{"compound": "ZnTe", "space_group": "F-43m", "system": "interstitial H, with the pure elements as reservoirs", "method": "rev-vdW-DF2 with HSE06 band edges", "remark": "not checked against measurements", "formation energy with Fermi level in mid gap [eV]": 1.45, "most stable charge with Fermi level in mid gap [e]": -1}
{"compound": "3C-SiC", "space_group": "F-43m", "system": "carbon-site phosphorus, atoms exchanged with reservoirs of the pure elements", "method": "rev-vdW-DF2 with HSE06 band edges", "remark": "not converged with the cell's size; not checked against measurements", "formation energy with Fermi level in mid gap [eV]": 1.37, "most stable charge with Fermi level in mid gap [e]": 1}
{"compound": "cubic ZnSe", "system": "zinc-site phosphorus, growth conditions chosen to minimise the dopant's formation energy, chemical potentials of 0 eV (P) and -1.5 eV (Zn) referenced to the elements", "method": "r2SCAN with HSE06 band edges", "remark": "not checked against measurements", "formation energy with Fermi level in mid gap [eV]": 2.14}
{"compound": "wurtzite CdSe", "space_group": "P63mc", "system": "interstitial B, with the pure elements as reservoirs", "method": "HSE", "remark": "a lower state may be missing; not checked against measurements", "formation energy with Fermi level in mid gap [eV]": 2.80, "most stable charge with Fermi level in mid gap [e]": 3, "formation energy with Fermi level at valence band top (charge +3) [eV]": 0.43, "formation energy with Fermi level at valence band top (charge +1) [eV]": 2.62}
{"compound": "o-HfO2", "space_group": "Pca21", "system": "hafnium-site tantalum, growth conditions chosen to minimise the dopant's formation energy, chemical potentials of -0.09 eV (Ta) and -2.76 eV (Hf) referenced to the elements", "method": "r2SCAN with HSE06 band edges", "remark": "not checked against measurements", "formation energy with Fermi level in mid gap [eV]": -0.76}
{"compound": "Al7 In1 N8", "space_group": "Cm", "system": "indium-site gadolinium, chemically ordered alloy, elemental reservoirs (Δμi = 0 for all species)", "method": "rev-vdW-DF2 with HSE06 band edges", "remark": "the guest's 4f shell is frozen; not checked against measurements", "formation energy with Fermi level in mid gap [eV]": -1.52, "most stable charge with Fermi level in mid gap [e]": 0.00}
{"compound": "rutile TiO2", "space_group": "P42/mnm", "system": "oxygen-site carbon, atoms exchanged with reservoirs of the pure elements", "method": "rev-vdW-DF2 with HSE06 band edges", "remark": "an unsure finite-size correction; not checked against measurements", "formation energy with Fermi level in mid gap [eV]": 1.33, "most stable charge with Fermi level in mid gap [e]": 6}
{"compound": "zinc-blende AlP", "system": "zinc interstitial, atoms exchanged with reservoirs of the pure elements", "method": "HSE", "remark": "a lower state may be missing; not checked against measurements", "formation energy with Fermi level in mid gap [eV]": 1.84, "most stable charge with Fermi level in mid gap [e]": 2, "formation energy with Fermi level at valence band top (charge +2) [eV]": -0.45, "formation energy with Fermi level at valence band top (charge +1) [eV]": 1.24, "formation energy with Fermi level at valence band top (charge 0) [eV]": 3.08}
{"compound": "cristobalite-like GeSe2", "space_group": "I-42d", "system": "selenium-site bromine, atoms exchanged with reservoirs of the pure elements", "method": "HSE", "remark": "not checked against measurements", "formation energy with Fermi level in mid gap [eV]": 0.56, "most stable charge with Fermi level in mid gap [e]": 1, "formation energy with Fermi level at valence band top (charge +1) [eV]": -0.68, "formation energy with Fermi level at valence band top (charge -1) [eV]": 2.20}
{"compound": "MgAl2O4 spinel", "space_group": "Fd-3m", "system": "In on Mg's site, with the pure elements as reservoirs", "method": "r2SCAN with HSE06 band edges", "remark": "not checked against measurements", "formation energy with Fermi level in mid gap [eV]": 3.47, "most stable charge with Fermi level in mid gap [e]": 1}
{"compound": "tetragonal PbTiO3", "system": "lead-site zinc, atoms exchanged with reservoirs of the pure elements", "method": "rev-vdW-DF2 with HSE06 band edges", "remark": "not checked against measurements", "formation energy with Fermi level in mid gap [eV]": 0.77, "most stable charge with Fermi level in mid gap [e]": 0.00}
{"compound": "monoclinic As2Se3", "space_group": "P21/c", "system": "Ga on As's site, on the 4e site with 3 Se neighbours at a mean 2.42 Å, with the pure elements as reservoirs", "method": "rev-vdW-DF2 with HSE06 band edges", "remark": "not checked against measurements", "formation energy with Fermi level in mid gap [eV]": -0.48, "most stable charge with Fermi level in mid gap [e]": 0.00}
{"compound": "bixbyite In2O3", "space_group": "Ia-3", "system": "ruthenium interstitial, atoms exchanged with reservoirs of the pure elements", "method": "HSE", "remark": "a lower state may be missing; a hybrid suits this metal reservoir poorly; not checked against measurements", "formation energy with Fermi level in mid gap [eV]": 0.90, "most stable charge with Fermi level in mid gap [e]": 3, "formation energy with Fermi level at valence band top (charge +4) [eV]": -3.81, "formation energy with Fermi level at valence band top (charge +3) [eV]": -3.01, "formation energy with Fermi level at valence band top (charge +2) [eV]": -1.46}
{"compound": "rhombohedral GeTe", "system": "gold interstitial, atoms exchanged with reservoirs of the pure elements", "method": "HSE", "remark": "a lower state may be missing; not checked against measurements", "formation energy with Fermi level in mid gap [eV]": 1.39, "most stable charge with Fermi level in mid gap [e]": 1, "formation energy with Fermi level at valence band top (charge +1) [eV]": 1.02}
{"compound": "wurtzite GaN", "system": "nitrogen-site sulfur, atoms exchanged with reservoirs of the pure elements", "method": "HSE", "remark": "not checked against measurements", "formation energy with Fermi level in mid gap [eV]": 0.46, "most stable charge with Fermi level in mid gap [e]": 1, "formation energy with Fermi level at valence band top (charge +1) [eV]": -1.15}
{"compound": "Ge1 Si3", "space_group": "P-4m2", "system": "germanium-site molybdenum, chemically ordered alloy, elemental reservoirs (Δμi = 0 for all species)", "method": "rev-vdW-DF2 with HSE06 band edges", "remark": "not checked against measurements", "formation energy with Fermi level in mid gap [eV]": 3.05, "most stable charge with Fermi level in mid gap [e]": 0.00}
{"compound": "diamond cubic Si", "space_group": "Fd-3m", "system": "lithium substitutional, atoms exchanged with reservoirs of the pure elements", "method": "HSE", "remark": "not checked against measurements", "formation energy with Fermi level in mid gap [eV]": 3.40, "most stable charge with Fermi level in mid gap [e]": 0.00, "formation energy with Fermi level at valence band top (charge +1) [eV]": 3.21, "formation energy with Fermi level at valence band top (charge 0) [eV]": 3.40, "formation energy with Fermi level at valence band top (charge -1) [eV]": 3.98, "formation energy with Fermi level at valence band top (charge -2) [eV]": 5.04}
{"compound": "2H-MoS2", "space_group": "P63/mmc", "system": "interstitial P, with the pure elements as reservoirs", "method": "r2SCAN+rVV10 with HSE06 band edges", "remark": "a lower state may be missing; not checked against measurements", "formation energy with Fermi level in mid gap [eV]": 2.89, "most stable charge with Fermi level in mid gap [e]": -1}
{"compound": "ZrO2", "space_group": "Pca21", "system": "W on Zr's site, with the pure elements as reservoirs", "method": "HSE", "remark": "a hybrid suits this metal reservoir poorly; not checked against measurements", "formation energy with Fermi level in mid gap [eV]": 5.07, "most stable charge with Fermi level in mid gap [e]": 2, "formation energy with Fermi level at valence band top (charge +2) [eV]": -0.45, "formation energy with Fermi level at valence band top (charge +1) [eV]": 2.67, "formation energy with Fermi level at valence band top (charge 0) [eV]": 6.14, "formation energy with Fermi level at valence band top (charge -1) [eV]": 10.81}
{"compound": "Hf1 O4 Zr1", "space_group": "Cmmm", "system": "hafnium-site sodium, atoms exchanged with reservoirs of the pure elements", "method": "HSE", "remark": "a hybrid suits this metal reservoir poorly; not checked against measurements", "formation energy with Fermi level in mid gap [eV]": 7.37, "most stable charge with Fermi level in mid gap [e]": -3, "formation energy with Fermi level at valence band top (charge +1) [eV]": 11.65, "formation energy with Fermi level at valence band top (charge 0) [eV]": 12.21, "formation energy with Fermi level at valence band top (charge -3) [eV]": 15.35}
{"compound": "ferroelectric LiNbO3", "space_group": "R3c", "system": "La on Li's site, with the pure elements as reservoirs", "method": "HSE", "remark": "a hybrid suits this metal reservoir poorly; not checked against measurements", "formation energy with Fermi level in mid gap [eV]": -3.90, "most stable charge with Fermi level in mid gap [e]": 2, "formation energy with Fermi level at valence band top (charge +3) [eV]": -9.85, "formation energy with Fermi level at valence band top (charge +2) [eV]": -9.13, "formation energy with Fermi level at valence band top (charge +1) [eV]": -4.78}
{"compound": "corundum-type Ga2O3", "system": "gallium-site lead, atoms exchanged with reservoirs of the pure elements", "method": "rev-vdW-DF2 with HSE06 band edges", "remark": "not checked against measurements", "formation energy with Fermi level in mid gap [eV]": 3.52, "most stable charge with Fermi level in mid gap [e]": 1}
{"compound": "alpha-quartz SiO2", "system": "silicon-site boron, atoms exchanged with reservoirs of the pure elements", "method": "r2SCAN with HSE06 band edges", "remark": "not checked against measurements", "formation energy with Fermi level in mid gap [eV]": 2.86, "most stable charge with Fermi level in mid gap [e]": -1}
{"compound": "zinc-blende GaP", "space_group": "F-43m", "system": "B on P's site, with the pure elements as reservoirs", "method": "HSE", "remark": "not checked against measurements", "formation energy with Fermi level in mid gap [eV]": 2.54, "most stable charge with Fermi level in mid gap [e]": -2, "formation energy with Fermi level at valence band top (charge 0) [eV]": 3.90, "formation energy with Fermi level at valence band top (charge -1) [eV]": 4.15, "formation energy with Fermi level at valence band top (charge -2) [eV]": 4.80}